Computed values

Na2YSbO4 (P2/m)
functional: r²SCAN+D3(BJ)
cell volume per atom: 13.7 Å^3/atom

Be2HgZnS4 (P3m1)
functional: HSE06 hybrid DFT
cell volume per atom: 18.3 Å^3/atom

V4Ni (C2/m), -1.5% biaxial strain in the (001) plane
functional: r²SCAN+rVV10
cell volume per atom: 12.3 Å^3/atom

ScIn2GaN4 (C2/m), (010) biaxial strain, ε = +1.5%
functional: r2SCAN meta-GGA
cell volume per atom: 11.8 Å^3/atom

CsPbAlCl6 (P312)
functional: MACE-MPA-0+D3(BJ) (machine-learned potential)
cell volume per atom: 34.2 Å^3/atom

Cd4MgS3Te2 (R3m)
functional: HISS+SOC
cell volume per atom: 28.2 Å^3/atom

HfTiMoPd (F-43m)
functional: AM05
cell volume per atom: 16.2 Å^3/atom

TaInS2 (P-6m2), uniaxial strain ε = +2.4% along [0001]
functional: HSEsol
cell volume per atom: 20.3 Å^3/atom

CaMg5P4 (P-3m1)
functional: r2SCAN meta-GGA
cell volume per atom: 20.5 Å^3/atom

PbHg4SeTe4 (R3m)
functional: PET-OMAD-S (machine-learned potential)
cell volume per atom: 35.3 Å^3/atom

In2Al2PSb3 (R3m)
functional: r2SCAN meta-GGA
cell volume per atom: 29.8 Å^3/atom

LaRuSi3 (I4mm)
functional: r2SCAN meta-GGA
cell volume per atom: 18.1 Å^3/atom

CaTeF6 (C2/m)
functional: r2SCAN meta-GGA
cell volume per atom: 20.0 Å^3/atom

InGa3N4 (R3m)
functional: GGA-PBEsol
cell volume per atom: 12.4 Å^3/atom

thortveitite-type scandium pyrogermanate
functional: r²SCAN+D3(BJ)
cell volume per atom: 12.4 Å^3/atom

SnSi9 (Imm2)
functional: GGA-PBEsol
cell volume per atom: 21.2 Å^3/atom

Ca4P2IBr (P2/m)
functional: LAK
cell volume per atom: 29.0 Å^3/atom

FePtNi10 (C2/m)
functional: EAM (force field)
cell volume per atom: 11.0 Å^3/atom

YAu2Si2 (I4/mmm)
functional: r2SCAN meta-GGA
cell volume per atom: 18.4 Å^3/atom

Cu2SnGeO6 (Pmm2)
functional: HSE06+D3(BJ)
remark: not the ground state
cell volume per atom: 11.9 Å^3/atom

CoSnSb (F-43m)
functional: HSE06 hybrid DFT
cell volume per atom: 19.4 Å^3/atom

Rb2InH5 (I4mm)
functional: HSE06 hybrid DFT
cell volume per atom: 20.8 Å^3/atom

BaCu2HfS4 (I222), uniaxial strain ε = +2.4% along [100]
functional: AM05
cell volume per atom: 23.2 Å^3/atom

GaB2N2P (I-4m2), (001) biaxial strain, ε = +1.2%
functional: r2SCAN meta-GGA
cell volume per atom: 9.8 Å^3/atom